Computed values

formula; space group; case; method; remark; result
monoclinic hafnia; -; interstitial rhodium, N↑ − N↓ equivalent to 0 μB at q = +3 and 1 μB at q = +2; HISS; an unsure charge correction; "ΔQ (+3/+2) 4.24 amu^½ Å; largest atomic displacement between the +3 and +2 charge states 0.50 Å"
interstitial H at the interfaces of Si3N4 on both polar surfaces of Al0.25Ga0.75N; -; 1.7 Å into the amorphous Si3N4 from interface 1, the metal face, (0001), of Al0.25Ga0.75N against Si3N4, bonded to 1 N at charge +1, bonded to 1 Ga at charge -1; HSE06; "one site in one model; the defect moves or rebonds away from this site; this method missed its lab check; includes rebonding"; ΔQ (+1/-1) 6.7 amu^½ Å
wurtzite aluminum nitride; P63mc; carbon incorporated on the nitrogen sublattice, N↑ − N↓ equivalent to 0 μB at q = +3 and 1 μB at q = +2; r2SCAN; "one charge is never the lowest (negative U); the spin is unsure; one charge would lose its carrier to a band"; "ΔQ (+3/+2) 2.12 amu^½ Å; largest atomic displacement between the +3 and +2 charge states 0.33 Å"
β-Ga2O3; C2/m; Cr on Ga's site, on the Ga site with 4 O neighbours at a mean 1.84 Å, net spin 1 μB at charge +2 and 2 μB at charge +1, in a metastable form at charge +1; HISS; -; "ΔQ (+2/+1) 1.96 amu^½ Å; largest atomic displacement between the +2 and +1 charge states 0.12 Å"